{"formula": "short-circuited W(110)/Hf0.5Zr0.5O2(001)/W(110) capacitor with a polar Pca2_1 film", "case": "thickness 8 cation layers, ordered alloy, bcc-W strained to the film's in-plane lattice, single domain, abrupt interfaces, cubic fluorite as the polarization reference, top interface enriched by 1/6 O per outermost cation, polarization pointing down", "xc": "TASK on r2SCAN+rVV10 geometries", "remark": "not checked against measurements", "top-interface CBO shift from the stoichiometric-interface value [eV]": 0.00}
{"formula": "a shorted capacitor of polar (Pca21) Hf0.5Zr0.5O2 (001) between Mo(110) electrodes", "case": "8 cation planes thick, ordered alloy, bcc Mo strained to fit the film, abrupt single-domain model, polarization counted from cubic fluorite, with 1 O added for each outermost cation at its top interface, polarized toward the top interface", "xc": "TASK on r2SCAN+rVV10 geometries", "remark": "not checked against measurements", "top-interface CBO shift from the stoichiometric-interface value [eV]": 0.17}